With RPBE//rev-vdW-DF2, we obtain for the reaction MoCpN(CO)* → MoCpN* + CO* on Mo(110) (remark: the top lies below the separated reactants or products) a barrier height from the adsorbed reactant to the transition state of 0.61 eV.
Calculations on the reaction Ru(PhEt)(chd)* → Ru(PhEt)* + chd* on Ru(0001) precovered with 10.1 H per nm² (1.59 nm² cell, PhEt: ethylbenzene, chd: 1,3-cyclohexadiene) with RPBE//rev-vdW-DF2 (remark: the search may have missed a lower arrangement of the layer; only an estimate, as no saddle converged; the reactant is unbound in this method, so this means little) yield a barrier height from the adsorbed reactant to the transition state of 3.03 eV.
With r2SCAN+rVV10//rev-vdW-DF2, we obtain for the elementary step SiHF$_3$* + * → SiF$_3$* + H* on Rh(211) (remark: the same calculation in rev-vdW-DF2 missed its lab check; the path may rise further; it probably has a faster way to split; only an estimate, as no saddle converged; the slab's lower magnetic state isn't used) a barrier height from the adsorbed reactant to the transition state of 0.07 eV and a transition-state energy referenced to the vapor-phase reactant of -0.31 eV.